Calculations on aluminum-site lead (Pb_Al) in GaAlB4N6 (space group P3m1) (1-in-4 replacement) with r²SCAN yield a net spin moment of the cell of 1 μB and a largest spin moment on one atom of 0.338 μB.

Calculations on TiSiO4 (space group P2) with GGA-PBE yield a lattice constant a of 5.502 Å, a lattice constant b of 5.968 Å and a lattice constant c of 9.288 Å.

With r²SCAN, we obtain for aluminum-site tin (Sn_Al) in NaAlSi (space group P4/nmm) (1-in-8 replacement) a lattice constant a of 4.173 Å, a lattice constant c of 7.289 Å, a mean distance from the doped site to its 4 nearest neighbours of 2.679 Å and a change in volume per atom of 3.073 %.

With GGA-PBEsol, we obtain for the (001) surface of rock-salt ScP (space group Fm-3m) (5.3 Å film) (remark: doubtful) a density of states within about 0.2 eV of the Fermi level of 0.080 states/eV per atom.

With GGA-PBE, we obtain for a 2H-GaCuO2(10-10) slab (space group P63/mmc) (thickness t = 10.5 Å) an ionization energy of 5.09 eV.

Calculations on a B2 cobalt monoaluminide(1 1 0) slab (thickness t = 6.0 Å) with DFT-LDA yield a surface energy of 2.58 J/m2.

With PET-MAD-S 1.6 (machine-learned potential), we obtain for TaNbN (space group P4/nmm) a bulk modulus of 244 GPa.

Calculations on a sheet of 3R-MoS2 (space group R3m) (3 layers) with DFT-LDA (remark: doubtful) yield an electron affinity of 4.58 eV. Experimentally, MoS2 (P63/mmc) has an electron affinity of 4 eV.

With HSE06@PBE, we obtain for an AgAsO2(0 0 1) slab (space group C2) (thickness t = 12.6 Å) an electron affinity of 2.58 eV.

With GGA-PBEsol, we obtain for Sc2AlGaO6 (space group Cm) a mean distance from Al to its 4 nearest neighbours of 1.800 Å and a mean distance from Ga to its 4 nearest neighbours of 1.845 Å.

With PET-OMAD-S (machine-learned potential), we obtain for TaNb2V3N6 (space group Amm2) a shear modulus (Hill average) of 181.8 GPa, a Young's modulus (Hill average) of 455.8 GPa, a highest zone-centre vibration of the computed cell of 724.6 cm⁻¹, an energy of mixing from TaNb5N6 and TaV5N6 in the P-62m structure of 25.79 meV/atom, a Poisson's ratio (Hill average) of 0.254 and a longitudinal speed of sound in a polycrystal of 7.889 km/s.

With DFT-LDA, we obtain for a sheet of Zr2S2SeTe (space group Pm) (3 layers) (remark: doubtful) a density of states within about 0.2 eV of the Fermi level of 0.144 states/eV per atom.

Calculations on a Ta5NbC6(0 1 0) slab (space group C2/m) (thickness t = 4.8 Å) with SevenNet-0 (machine-learned potential) yield a surface energy of 2.91 J/m2.

Calculations on In3Ga5As8 (space group Cm) with MACE-MPA-0 (machine-learned potential) yield a formation energy of -0.29 eV/atom.

With SevenNet-l3i5 (machine-learned potential), we obtain for Ta2Nb4C3 (space group P-3m1) a formation energy of -0.55 eV/atom.

Calculations on HfTiNi2Sn2 (space group Pmn21) with r²SCAN (remark: without LO-TO splitting) yield a highest zone-center phonon frequency of 268 cm-1.

With DFT-LDA, we obtain for a Cu2Sb-type manganese aluminum germanide(1 0 0) slab (thickness t = 5.8 Å) a work function of 4.62 eV.

Calculations on a CrB-type ZrPt(0 0 1) slab (thickness t = 8.5 Å) with GGA-PBEsol yield a mean distance to the nearest neighbour of 2.685 Å, a distance between the film's outermost nuclei of 6.259 Å and a shortest distance between two atoms of 2.680 Å.

With GGA-PBE, we obtain for a Cd5SSe4(11-20) slab (space group R3m) (thickness t = 6.5 Å) an electron affinity of 4.20 eV.

With GGA-PBE, we obtain for a 2D slab of Cr2I2ClBr3 (remark: doubtful) an electron affinity of 4.89 eV.

Calculations on a neutral Zr vacancy in a sheet of ZrS2 (36-atom cell) with HSE yield a calculated widest gap near the Fermi level of 2.007 eV and a calculated gap between filled and empty levels of 2.007 eV.

With r²SCAN, we obtain for magnesia (MgO) a bulk modulus of 171 GPa. When it is measured, the bulk modulus is 162.2 GPa (periclase).

With PBE+D3, we obtain for the (11-20) surface of greenockite (cadmium(II) sulfide) (thickness t = 6.2 Å) an electron affinity of 3.86 eV. Measurements on CdS (P63mc) find an electron affinity of 4.5 eV (n-type).

Calculations on Sb substituting for Se (site 1 of 3) in Cd2SSe (space group P3m1) (1 in 9) with DFT-LDA (remark: doubtful: it includes the strain energy of another functional's geometry) yield a substitution energy of 2.13 eV.